First-principles data

According to PBEsol on HSE06 geometries, a vacant Al site (Va_Al) in AlN (charge -2, spin 1/2, about Cs symmetry, nucleus: Al with 4 N at 1.86 to 1.90 Å, 1.88 Å from the atom with the most spin) has a ²⁷Al CQ of -4.75 MHz and a local spin population from Voronoi analysis of 0.004 electrons.
At the HSE06 on r²SCAN geometries level, a Ga atom (bonded to 5 O at 1.87 to 2.00 Å) in amorphous oxide with a metal composition of In:Ga:Zn = 1:2:1 (defect-free, quenched sample 3) (remark: such values missed their lab check; a learned potential made the glass) shows a ⁷¹Ga quadrupolar coupling constant C_Q of -10.3 MHz.
According to r2SCAN meta-GGA, cleavage fracture on a (111) plane decorated with Bi_Si substitutional defects in Si (Fd3̄m) (1.95 Bi per nm² or 1 per 4 primitive cells of the plane, neutral cell, cut between atomic planes 2.36 Å apart, with Bi in the crystal before cleaving) (remark: on a k-mesh that may miss the band edges) has a theoretical bandgap with any defect states taken into account of 0.00 eV.
At the DLPNO-CCSD(T)/CBS//B3LYP-D4 plus ωB97M-V/SMD solvation level, the CH₃C(O)OOH + Ge(SiH₃)₃(OSiH₃) reaction yielding CH₃COOH + Ge(SiH₃)₂(OSiH₃)₂ in water (undissociated molecules at 1 mol/L in pure water, no explicit solvent) (remark: checked against only a few measurements) shows a Gibbs free energy change for the reaction at 25 °C of -445.7 kJ mol⁻¹.